{"formula": "lone Ni ad-atom on Mo(100)", "xc": "transition-state theory on PBEsol", "remark": "the same calculation in r2SCAN+rVV10 missed its lab check on barriers; probably depends on the cell's size; the prefactor is assumed, and may be tenfold off", "Γ_ex per path for adatom exchange with a surface atom at 25 °C [s⁻¹]": 2.4e-06, "Γ_ex per path for adatom exchange with a surface atom at 100 °C [s⁻¹]": 0.011, "Γ_ex per path for adatom exchange with a surface atom at 250 °C [s⁻¹]": 160, "Γ_ex per path for adatom exchange with a surface atom at 400 °C [s⁻¹]": 32000}
{"formula": "a single Al adatom on Au(111) under 1.5% of biaxial tension", "xc": "transition-state theory on PBEsol with r2SCAN+rVV10's prefactor", "remark": "not checked against measurements; the adatom is metastable, as it's lower once it enters or rearranges the surface; the prefactor is assumed, and may be tenfold off", "Γ_ex per path for adatom exchange with a surface atom at 25 °C [s⁻¹]": 1.8e+08, "Γ_ex per path for adatom exchange with a surface atom at 100 °C [s⁻¹]": 1.4e+09, "Γ_ex per path for adatom exchange with a surface atom at 250 °C [s⁻¹]": 1.5e+10, "Γ_ex per path for adatom exchange with a surface atom at 400 °C [s⁻¹]": 5.3e+10}